{"formula": "ordered Mg₀.₇₅Zn₀.₂₅O", "sg": "Cm, #8", "xc": "r²SCAN", "electrons per atom (filled shells, Zn 3d)": 9.9, "band centre from the valence band top (filled shells, Zn 3d) [eV]": -3.97, "electrons per atom (filled shells, O 2p)": 5.5, "band centre from the valence band top (filled shells, O 2p) [eV]": -1.85}
{"formula": "GaNi₉As₂", "sg": "P4/mmm, #123", "xc": "r²SCAN", "electrons per atom (filled shells, Ni 3d)": 8.9, "band centre from the Fermi level (filled shells, Ni 3d) [eV]": -2.09, "electrons per atom (filled shells, Ga 4s)": 1.3, "band centre from the Fermi level (filled shells, Ga 4s) [eV]": -7.71, "electrons per atom (filled shells, Ga 4p)": 2.5, "band centre from the Fermi level (filled shells, Ga 4p) [eV]": -4.45}
{"formula": "Mo₄AmK₅O₁₆", "sg": "P2/m, #10", "xc": "r²SCAN", "electrons per atom (filled shells, Mo 4d)": 3.4, "band centre from the valence band top (filled shells, Mo 4d) [eV]": -5.36, "electrons per atom (filled shells, O 2p)": 4.8, "band centre from the valence band top (filled shells, O 2p) [eV]": -3.68}
{"formula": "Sn₆Mn₄Mg", "sg": "I-42m, #121", "xc": "r²SCAN", "electrons per atom (filled shells, Mn 3d)": 5.8, "band centre from the Fermi level (filled shells, Mn 3d) [eV]": -2.57, "electrons per atom (filled shells, Sn 5s)": 1.6, "band centre from the Fermi level (filled shells, Sn 5s) [eV]": -7.44, "electrons per atom (filled shells, Sn 5p)": 2.8, "band centre from the Fermi level (filled shells, Sn 5p) [eV]": -3.21}
{"formula": "RuWNbTa", "sg": "F-43m, #216", "xc": "r²SCAN", "electrons per atom (filled shells, Ru 4d)": 7.2, "band centre from the Fermi level (filled shells, Ru 4d) [eV]": -3.35}
{"formula": "Ir₅RuV₂", "sg": "Pbam, #55", "xc": "r²SCAN", "electrons per atom (filled shells, V 3d)": 3.8, "band centre from the Fermi level (filled shells, V 3d) [eV]": -2.57, "electrons per atom (filled shells, Ru 4d)": 7.2, "band centre from the Fermi level (filled shells, Ru 4d) [eV]": -3.03, "electrons per atom (filled shells, Ir 5d)": 7.8, "band centre from the Fermi level (filled shells, Ir 5d) [eV]": -3.70}
{"formula": "MnAgNa₂Cl₅", "sg": "Cmc2₁, #36", "xc": "r²SCAN+U", "electrons per atom (filled shells, Ag 4d)": 9.9, "band centre from the valence band top (filled shells, Ag 4d) [eV]": -1.68, "electrons per atom (filled shells, Mn 3d)": 5.2, "band centre from the valence band top (filled shells, Mn 3d) [eV]": -3.10, "electrons per atom (filled shells, Cl 3p)": 5.7, "band centre from the valence band top (filled shells, Cl 3p) [eV]": -2.58}
{"formula": "Al₄CuPdBa₂", "sg": "Amm2, #38", "xc": "r²SCAN", "electrons per atom (filled shells, Al 3p)": 2.6, "band centre from the Fermi level (filled shells, Al 3p) [eV]": -2.55}